- B20 RuGe (P2$_1$3): PET-OMat-S (machine-learned potential) ΔH$_f$ -0.25 eV/atom
- MnFeNi$_6$ intermetallic (Fm$\bar{3}$m): PBEsol ΔH$_f$ -0.09 eV/atom
- MgInAlO$_4$ (magnesium indium aluminum oxide) (R3m): SevenNet-0 (machine-learned potential) ΔH$_f$ -2.43 eV/atom
- TiSiO$_4$ (F$\bar{4}$3m): PBE ΔH$_f$ -2.85 eV/atom
- Zr2TiSiO8 (I-4m2): PBE ΔH$_f$ -3.16 eV/atom
- TiZrN$_2$ (titanium zirconium nitride) (P$\bar{6}$m2): PW91 ΔH$_f$ -1.88 eV/atom
- 2H-SiGe: PBE ΔH$_f$ 0.04 eV/atom
- W$_2$CoNi intermetallic (Pmmm): PET-OMat-S (machine-learned potential) ΔH$_f$ 0.06 eV/atom
- YTaC2 (R-3m): r2SCAN+SOC ΔH$_f$ -0.69 eV/atom
- Hf$_2$ZrCN$_2$ (Imm2): PET-OMAD-S (machine-learned potential) ΔH$_f$ -1.69 eV/atom
- BaFe$_2$HfO$_6$ (barium iron hafnium oxide) (R3): SCAN (remark: doubtful: it includes the strain energy of another functional's geometry) ΔH$_f$ -2.61 eV/atom
- Si3Se2O4 (C2): PBE ΔH$_f$ -1.85 eV/atom
- Ca$_4$Ni$_3$C$_5$ (calcium nickel carbide) (C2/m): PBE ΔH$_f$ -0.19 eV/atom
- CsHgBr$_3$ (cesium mercury bromide) (P6$_3$mc): PBEsol ΔH$_f$ -1.14 eV/atom
- Ta3Al5 (Pmmm): PET-MAD-S 1.6 (machine-learned potential) ΔH$_f$ -0.28 eV/atom
- LuAlTa2O8 (P2): PBE ΔH$_f$ -3.15 eV/atom
- Pb$_2$TiSnO$_6$ (lead titanium tin oxide) (P4/mmm): r2SCAN (remark: doubtful: it includes the strain energy of another functional's geometry) ΔH$_f$ -2.10 eV/atom
- CdMgTe$_2$ (cadmium magnesium telluride) (P3m1): PET-OMat-S (machine-learned potential) ΔH$_f$ -0.67 eV/atom
- YPtSb (yttrium platinum antimonide) (F$\bar{4}$3m): PBEsol ΔH$_f$ -1.24 eV/atom
- CuAlO$_2$ (copper aluminum oxide) (I$\bar{4}$2d): PBEsol ΔH$_f$ -1.94 eV/atom
- Sc$_3$Al$_2$InN$_6$ (scandium aluminum indium nitride) (P1), P1 order: r2SCAN ΔH$_f$ -1.47 eV/atom
- Ga2GeSiO7 (Cm): PBE ΔH$_f$ -1.97 eV/atom
- WMoO$_4$ (tungsten molybdenum oxide), two-dimensional (2D) nanosheet: PBEsol ΔH$_f$ -2.03 eV/atom
- Al7As6Sb (R3m): PBE (remark: doubtful: it includes the strain energy of another functional's geometry) ΔH$_f$ -0.43 eV/atom